compound; space group; system; method; result
tetragonal IrNiCu2(110) slab; P4mm, No. 99; t_film = 5.5 Å; HSE12s; average DOS within approximately ±0.2 eV of the Fermi level 0.715 states/eV per atom
hexagonal NbPtCu; P-6m2, No. 187; -; r2SCAN+SOC; "average DOS within approximately ±0.2 eV of the Fermi level 0.630 states/eV per atom; ⟨v_F⟩ 5.194 10⁵ m/s"
cubic TaFe(110) slab; Pm-3m, No. 221; t_film = 6.4 Å; HISS; "average DOS within approximately ±0.2 eV of the Fermi level 0.436 states/eV per atom; DOS spin polarization near E_F 2.28 %; maximum atom-resolved spin moment 2.583 Bohr magnetons"
CoNiCu3Al5; P4mm; -; r2SCAN+rVV10; "average DOS within approximately ±0.2 eV of the Fermi level 0.184 states/eV per atom; DOS spin polarization near E_F 13.25 %; maximum atom-resolved spin moment 0.860 Bohr magnetons"